Simulation summary

At the transition-state theory on rev-vdW-DF2//r2SCAN+rVV10 (no better than guessing on published processes) level, the initial uptake of tricarbonyl(cycloheptatriene)molybdenum with no inhibitor on bare Mo(110) versus methylated amorphous SiO2 (a model of SiOCH), with 2.8 Si-CH3 and 1.4 OH per nm² (precursor at 10 Pa) (remark: this method missed its lab check on sticking probabilities; first steps on ideal surfaces, not a film's selectivity; one patch of a glass that a learned potential made; the limits are for a further step that takes 1 s or no time; the slab may have a lower form; this approach missed its lab check on selectivity; uptake on Mo(110) may be too high; uptake on SiOCH may be too low) shows a lower bound on the orders of magnitude by which uptake is faster on Mo(110) than on SiOCH at 150 °C of 8.4, a lower bound on the orders of magnitude by which uptake is faster on Mo(110) than on SiOCH at 250 °C of 8.1, a lower bound on the orders of magnitude by which uptake is faster on Mo(110) than on SiOCH at 350 °C of 7.8, an upper bound for the uptake rate on Mo(110) relative to that on SiOCH, as log10, at 150 °C of 14.7, an upper bound for the uptake rate on Mo(110) relative to that on SiOCH, as log10, at 250 °C of 15.5 and an upper bound for the uptake rate on Mo(110) relative to that on SiOCH, as log10, at 350 °C of 14.4.